First-principles data

compound  system  theory  remark  result
a Ge dangling bond (backed by two Ge and one O) near the interface of HfO2 on Ge(001)  0.4 Å into the Ge from interface 2, the lower (001) face of Ge against HfO2, total charge 0, reaction: Ge-H + H2O → Ge-OH + H2  HSE06  one path at one site in one model; an end point may not be fully relaxed; may include a change elsewhere in the stack; the path dips below its start; not checked against measurements  energy of the initial state relative to the neutral passivated site alone and H2O in the gas 0.13 eV
pristine Cu(111)  surface Cu atom (bonded to 9 Cu, and to Br of the adsorbate; level with the adsorbate-free surface's top heavy atom; one of 9 alike) beside reacted SbBr3 (split into Sb (on Cu) and 3 × Br (on Cu)), surface coverage 1.14 nm⁻²  r2SCAN ΔSCF on r2SCAN+rVV10 geometries  its lab check passed, but had no case like this; other products may be lower  core-level Cu 2p3/2 binding energy (from the Fermi level, calibrated to one measured line) 932.63 eV; core-level Cu 2p3/2 binding-energy shift (relative to the substrate's own line) -0.17 eV; initial-state part of the Cu 2p3/2 shift (relative to the substrate's own line) -0.33 eV; final-state (screening) part of the Cu 2p3/2 shift (relative to the substrate's own line) 0.16 eV
outward diffusion of hydrogen at the Si/Ti-terminated C54-TiSi2(131) surface  axes a < b < c, 1.4 H atoms/nm², from its most stable site 2.15 to 4.3 Å deep to that up to 2.15 Å deep  rev-vdW-DF2  not checked against measurements  overall barrier (without zero-point energy) 0.34 eV; zero-point correction to the barrier -0.08 eV; rate prefactor (300 °C) 1.1e+13 s⁻¹
2H-WSe2 (P63/mmc) with Re on 3.12% of the W sites (5.0×10²⁰ cm⁻³)  bulk layered crystal, periodic array of neutral dopants, at the undoped r2SCAN+rVV10 lattice, site symmetry mm2, no spin-orbit coupling  TASK on r2SCAN+rVV10 geometries  not checked against measurements; another form is close in energy, and other methods may prefer it  theoretical mean energy of the majority-spin Re d level in the gap (above the valence band edge) 0.93 eV; theoretical bottom of the majority-spin Re d level in the gap (above the valence band edge) 0.86 eV; theoretical top of the majority-spin Re d level in the gap (above the valence band edge) 0.99 eV; filling of the majority-spin Re d level in the gap 100 %; share on Re of the majority-spin Re d level in the gap 33 %